First-principles data

DFT-r2SCAN predicts that a neutral W vacancy in Nb2WSi6 (space group C222, no. 21) (supercell size: 36 atoms, reference: pure elements) has an energy of formation of 3.2 eV. vdW-DF2 gives an Ir2S3(010) slab (space group Pbcn, no. 60) (t_film = 12.0 Å) (remark: doubtful: the gap is so narrow that the bands may be crossed or inverted) a calculated lowest direct band-gap energy E_dir of 0.311 eV. SCC-DFTB (tight binding) predicts that the (11-20) surface of 4H-Ag (space group P63/mmc) (7.2 Å film) has a specific surface energy of 1.2 J m⁻². In the lab, Ag (Fm-3m) shows a mean surface energy of 1.14 J/m² (crystal-vapor). r2SCAN+rVV10 gives a sheet of NbMoS4 (space group Cm) (1 layer) (remark: doubtful: it includes the strain energy of another functional's geometry) a formation energy of -1.1 eV per atom. DFT-r2SCAN gives LaIr2CoAl4 (space group R-3m, no. 166) a lattice constant a of 4.169 angstrom and a unit-cell edge length c of 26.97 angstrom. SevenNet-0 (machine-learned potential) gives a TaRuCoZn(110) slab (space group F-43m, no. 216) (t_film = 16.9 Å) a specific surface energy of 1.7 J m⁻². r2SCAN+rVV10 predicts that substitutional Sc on the Mo site in a sheet of WMoS4 (substituted fraction x = 1/6) (remark: doubtful) has a substitutional energy of 0.1 eV. DFT-PBEsol gives substitutional K on the La site (next to 2 S, 1 Sn and 3 Te) in La6Sn2Te3S (space group P-1, no. 2) (substituted fraction x = 1/18) a substitutional energy of 1.3 eV.